First-principles data

DFT (r2SCAN) predicts that Sr3MgIn2 (Cmmm) has a reflectance (450 nm) of 61 %, a reflectance (550 nm) of 60 %, a reflectance (633 nm) of 60 % and a reflectance (650 nm) of 59 %.